Computed values

O at an interstitial site in amorphous In-Ga-Zn oxide (In:Ga:Zn = 1:4:1 at. ratio), at a site where it rests at charge 0 as a peroxide ion, with O bonded to Ga at 1.91 Å, Zn at 1.94 Å, and O bonded to Ga at 1.86 Å, In at 2.26 Å
functional: HSE06 (relaxed in HSE06)
remark: a learned potential made the glass; not checked against measurements, and a related check on crystals missed; one site in one model; includes a lasting rearrangement of the glass
(-1/0) acceptor level below the conduction band: 0.75 eV
(-2/0) transition level above the valence band: 1.76 eV
(-1/0) acceptor level above the valence band: 2.27 eV